*BHF → *BF + *H over Rh(211) by r2SCAN+rVV10//rev-vdW-DF2 (remark: the same calculation in rev-vdW-DF2 missed its lab check; the saddle is mainly another motion than the bond's breaking; the slab's lower magnetic state isn't used) => activation energy (E_a) relative to the adsorbed reactant state 0.03 eV
the reaction CH2C(C)C* → CH2CC* + C* on Ru(0001) by optB88-vdW//rev-vdW-DF2 (remark: the same calculation in rev-vdW-DF2 missed its lab check) => activation energy (E_a) relative to the adsorbed reactant state 0.42 eV
cyclo[C(CHC)CHCHCHCH]* → cyclo[C(CC)CHCHCHCH]* + H* on Mo(110) by RPBE//rev-vdW-DF2 => activation energy (E_a) relative to the adsorbed reactant state 0.84 eV
cyclo[CCCH2CH2CCHCH2CH2]* → cyclo[CCCH2CH2CHCCH2CH]* + H* on Ir(211) by optB88-vdW//rev-vdW-DF2 (remark: the same calculation in rev-vdW-DF2 missed its lab check) => activation energy (E_a) relative to the adsorbed reactant state 0.83 eV